Simulation summary

According to r²SCAN, A-type La2O3 (under biaxial strain of -3% in the (0001) plane) has a theoretical E_g of 4.2 eV. As measured, unstrained La2O3 (P-3m1) has a band gap of 5.5 eV. At the r²SCAN level, TiMoCoAl5 (space group P4/mmm, No. 123) ([100] axis strained uniaxially by +1%) shows a theoretical E_g of 0.0 eV.